Computed values

optB88-vdW run on ordered Al2Se1.5S1.5 (Cm, #8) finished: electron effective mass m* = 0.57 m_e
LDA run on ordered ScIn0.5Ga2Al0.5As4 (Pm, #6) finished: electron effective mass m* = 0.07 m_e
PBEsol run on K3NbSe2Te2 (Fmm2) finished: electron effective mass m* = 0.94 m_e
LDA run on CoAsO4 (C2/m, #12), 2D sheet, layer number N = 1 finished: electron effective mass m* = 0.86 m_e
TASK run on ordered SrHf0.5Zr0.5O3 (P4/m, #83) finished: electron effective mass m* = 0.55 m_e
rVV10 run on ordered HfS0.5Se1.5 (P2/m, #10), 2D sheet, layer number N = 1 finished: electron effective mass m* = 0.34 m_e
r2SCAN run on Hf2Pt2InSb (hafnium platinum indium antimonide) (I-42d, #122) (remark: doubtful) finished: electron effective mass m* = 0.76 m_e
r2SCAN run on NaLiBe2P2 (P-3m1) finished: electron effective mass m* = 0.43 m_e
HISS+SOC run on Hf2S3Se (Pm) finished: electron effective mass m* = 0.55 m_e
LDA run on Sr3Ta2O8 (strontium tantalum oxide) (R-3m, #166) finished: electron effective mass m* = 0.42 m_e
r2SCAN run on ordered Mg0.25Cd0.75Te0.75Se0.25 (R3m, #160) finished: electron effective mass m* = 0.13 m_e
LDA run on BiY2SbO8 (Cmmm, #65) (remark: doubtful: the gap is so narrow that the bands may be inverted) finished: electron effective mass m* = 0.27 m_e